DFT results

triclinic C15H18N2 in P-1, No. 2
functional: r2SCAN+rVV10
ΔEf: -0.08 eV atom⁻¹

orthorhombic La2Te3 in Pnma, No. 62
functional: r2SCAN+rVV10
ΔEf: -1.89 eV atom⁻¹
experiment: La2Te3 (I-43d): formation enthalpy = -724 kJ/mol (298 K)

Rb3HBrCl in P21/m
functional: r2SCAN+rVV10
ΔEf: -1.49 eV atom⁻¹

monoclinic CaLaTi2O6 in P2, No. 3
functional: r2SCAN+U
ΔEf: -3.51 eV atom⁻¹